Simulation summary

compound, case, method, remark, total nickel spin population [electrons], total oxygen spin population [electrons], total zirconium spin population [electrons]
monoclinic ZrO2, "Ni dopant on a Zr site (NiZr), defect charge +1, electron spin 1/2, point symmetry ~C1", r2SCAN on HSE06 geometries, "a lower, rearranged state exists", -0.01, 1.03, -0.03